{"compound": "clean copper (111) surface", "system": "1-hexyne adsorbed, surface cell area 0.88 nm²", "method": "r2SCAN+rVV10", "shortest distance from the molecule's C to the surface's Cu [Å]": 2.02, "elongation of the molecule's most stretched C-C bond on adsorption [%]": 14, "net Bader charge of the adsorbed molecule [e]": -0.70}